First-principles data

HoTa3WC5 (R3m, no. 160), spin-paired calculation by DFT (PBE) → density 13.46 g/cm³, states at Fermi level 0.31 per eV per atom